Simulation summary

compound; space group; theory; remark; bandgap difference (lowest direct − fundamental, DD-r2SCANH) [eV]
silver(I) sulfate; Fd-3m; DD-r²SCANH with spin-orbit coupling; -; 0.00
reidite-type hafnium orthosilicate; -; DD-r²SCANH with spin-orbit coupling; -; 0.15
Ca2Ga2GeO7; P21; DD-r²SCANH with spin-orbit coupling; -; 0.10
NdYCl3; C2/m; DD-r²SCANH; 4f levels left out; 0.11